Calculated properties

vanadium hemicarbide (V$_{2}$C) in P$\bar{3}$m1, trigonal, (10$\bar{1}$0) face, slab thickness = 9.9 Å; GGA-PBEsol; mean distance to the nearest neighbour: 1.980 Å; distance between the film's outermost nuclei: 8.533 Å; shortest distance between two atoms: 1.938 Å
Al1 In1 N2(10$\bar{1}$0) surface in R$\bar{3}$m, rhombohedral, slab thickness = 5.4 Å; GGA-PBE; mean distance to the nearest neighbour: 1.969 Å; distance between the film's outermost nuclei: 6.529 Å; shortest distance between two atoms: 1.802 Å